{"compound": "Pb4SnZnTe6", "space_group": "P1", "system": "neutral Sn-on-Pb antisite (site 4 of 4), 36-atom cell", "method": "hybrid DFT (HSE06)", "computed largest spacing between adjacent energy levels near the Fermi level [eV]": 0.546, "computed gap between the highest occupied and lowest unoccupied levels [eV]": 0.546}
{"compound": "MgIn2Se4", "space_group": "I-4", "method": "hybrid DFT (HSE06)", "computed largest spacing between adjacent energy levels near the Fermi level [eV]": 2.316, "computed gap between the highest occupied and lowest unoccupied levels [eV]": 2.316}
{"compound": "AlCl₃", "system": "Sn_{Al} in a sheet, 1 out of 8", "method": "mBEEF", "remark": "doubtful: it includes the strain energy of another functional's geometry", "substitutional energy [eV]": 3.42}
{"compound": "Bi₂Pd", "space_group": "Fm3̄m", "system": "neutral Pd_{Bi}, 24-atom supercell, Pd-rich conditions", "method": "SCAN", "remark": "doubtful: it includes the strain energy of another functional's geometry", "ΔE_f [eV]": 0.64}